{"compound": "K4MgS3", "space_group": "C2221", "method": "r2SCAN+rVV10", "magnetic moment [μB/atom]": 0.0}
{"compound": "Ir2Ga", "space_group": "C2/m, No. 12", "method": "r2SCAN", "magnetic moment [μB/atom]": 0.0}